Formula, Symmetry, System, Theory, Remark, Calculated Eg [eV], measured
Cd1 Hg6 Te7, R3m, -, PBEsol, -, 0.0, -
MgPt2In, I4/mmm, -, LAK, -, 0.0, -
Co1 Cu4 Mg2 Pt1, I4/mmm, -, MS-B86bl, not the ground state, 0.0, -
Au1 I1 O2 Sr2, R-3m, -, r2SCAN, -, 2.8, -
Ba1 Ga1 Zn1, P4/nmm, -, HISS, -, 0.0, -
YZnCuSi2, I-4m2, -, HSE06, -, 0.0, -
B1 Ca1 Mg2 N3, P6_3/mmc, -, HSE06, -, 0.8, -
Ag2 Ba1 S4 Sn1, I222, -3.6% uniaxial strain along [010], HSE06, -, 1.4, "unstrained Ag2 Ba1 S4 Sn1 (orthorhombic, I222): band gap = 1.77 eV (single crystal)"
BaSr7Ge16, Pm, -, PBEsol, -, 0.3, -
Ge2 Mo2 Nb1 Zr1, P4mm, -, HSE06, -, 0.0, -
CsYTl2I6, R3, -, DD-PBE0, -, 4.6, -
RbIn2, Imma, -, optPBE-vdW, -, 0.0, -